DFT (LDA) run on In4N3P (P3m1), neutral In vacancy (site 4 of 4), 32-atom cell, from the pure elements (remark: doubtful: it includes the strain energy of another functional's geometry) finished: defect formation energy = 4.81 eV
DFT (LDA) run on monoclinic niobium titanium carbide (NbTi5C6) (P2/m), neutral C vacancy (site 2 of 4), 24-atom cell, chemical potentials of the pure elements (remark: doubtful: it includes the strain energy of another functional's geometry) finished: defect formation energy = 1.12 eV
MS-B86bl run on hexagonal B2 In3 Rh6 Sn2 (P-62m), neutral antisite Sn on the In sublattice, 26-atom cell, chemical potentials of the pure elements (remark: doubtful: it includes the strain energy of another functional's geometry) finished: defect formation energy = -0.46 eV
PET-OMAD-S (machine-learned potential) run on Ta3Ru4Cu (Pmmm), neutral B interstitial, 32-atom cell, from the pure elements finished: defect formation energy = 0.41 eV
DFT-r2SCAN run on orthorhombic Mo3 Se6 Te2 W1 (Imm2), neutral Se vacancy (site 2 of 3), 24-atom cell, chemical potentials of the pure elements (remark: doubtful: it includes the strain energy of another functional's geometry) finished: defect formation energy = 3.25 eV
DFT (LDA) run on monoclinic Ba1 H4 O4 P2 (P2/c), neutral Ba vacancy, 44-atom cell, chemical potentials of the pure elements (remark: doubtful: it includes the strain energy of another functional's geometry) finished: defect formation energy = 11.28 eV
PBEsol+D3(BJ)-ATM run on hexagonal C1 N1 Nb2 (P-6m2), neutral antisite N on the C sublattice, 32-atom cell, chemical potentials of the pure elements finished: defect formation energy = -1.73 eV
DFT-PBEsol run on tetragonal As5 Ca8 Se1 (I-4), neutral interstitial C, 28-atom cell, chemical potentials of the pure elements finished: defect formation energy = 2.44 eV
MACE-MPA-0 (machine-learned potential) run on Y4Ag (I4/mmm), neutral Ag interstitial, 25-atom cell, Ag-rich finished: defect formation energy = 0.35 eV
DFT (LDA) run on SnGe2Si4 (Imm2), neutral Sn vacancy (next to 2 Ge and 2 Si), 28-atom cell, from the pure elements (remark: doubtful: it includes the strain energy of another functional's geometry) finished: defect formation energy = 2.77 eV
HSE06+D3(BJ) run on monoclinic platinum vanadium selenide (PtV2Se6) (C2/m), neutral native vanadium interstitial, 27-atom cell, chemical potentials of the pure elements (remark: doubtful: it includes the strain energy of another functional's geometry) finished: defect formation energy = -3.13 eV
BEEF-vdW run on orthorhombic scandium palladium arsenide (Sc5Pd2As) (Fmmm), neutral antisite As on the Pd sublattice, 32-atom cell, chemical potentials of the pure elements (remark: doubtful: it includes the strain energy of another functional's geometry) finished: defect formation energy = -0.66 eV
DFT-r2SCAN run on tetragonal lanthanum ruthenium platinum arsenide (La2RuPt3As4) (P-4m2), neutral La vacancy, 30-atom cell, chemical potentials of the pure elements finished: defect formation energy = 4.51 eV
MACE-MPA-0 (machine-learned potential) run on hexagonal intermetallic Lu5Tl3 (P6_3/mcm), neutral Lu vacancy (8-fold site), 32-site supercell, μ_Tl at the Tl-rich limit finished: defect formation energy = 1.52 eV
DFT-r2SCAN run on cubic intermetallic VMo (Fd-3m), neutral vanadium vacancy, 32-site supercell, μ_V at the V-rich limit finished: defect formation energy = 3.52 eV
DFT-r2SCAN run on Ru2CoNi (P-6m2), neutral Co vacancy, 36-atom cell, from the pure elements (remark: doubtful) finished: defect formation energy = 2.10 eV
r2SCAN+D4 run on InAlSe3 (Cmc21), neutral Se-on-Al antisite, 30-atom cell, from the pure elements (remark: doubtful: it includes the strain energy of another functional's geometry) finished: defect formation energy = 3.84 eV
AM05 run on Ti6Ni7Al16 (Fm-3m), neutral Ti vacancy, 29-atom cell, from the pure elements (remark: doubtful: it includes the strain energy of another functional's geometry) finished: defect formation energy = 2.75 eV
OFR2 run on rhombohedral Mg1 S2 Se2 Zn3 (R3m), neutral S vacancy (next to 4 Zn), 32-atom cell, chemical potentials of the pure elements (remark: doubtful: it includes the strain energy of another functional's geometry) finished: defect formation energy = 3.90 eV
DFT (LDA) run on Ag12Zn3Al (P4/mmm), neutral Zn vacancy (site 2 of 2), 32-atom cell, from the pure elements (remark: doubtful: it includes the strain energy of another functional's geometry) finished: defect formation energy = 1.08 eV
DFT (LDA) run on tetragonal sodium manganese tin selenide (Na2MnSnSe4) (I-4), neutral Na vacancy (site 1 of 2), 32-atom cell, chemical potentials of the pure elements (remark: doubtful: it includes the strain energy of another functional's geometry) finished: defect formation energy = 2.48 eV
DFT-r2SCAN run on rhombohedral yttrium monoxide (R-3m), neutral Y vacancy (14-fold site), 28-site supercell, μ_Y at the Y-rich limit finished: defect formation energy = 2.89 eV
DFT-HSE06 run on Ga2 In2 Se3 Te1, neutral Se vacancy (site 3 of 3) in a sheet, 32-atom cell, chemical potentials of the pure elements (remark: doubtful: it includes the strain energy of another functional's geometry) finished: defect formation energy = 2.40 eV
DFT-r2SCAN run on 6R-calcium disilicide, neutral Ca vacancy, 24-site supercell, μ_Si at the Si-rich limit finished: defect formation energy = 1.43 eV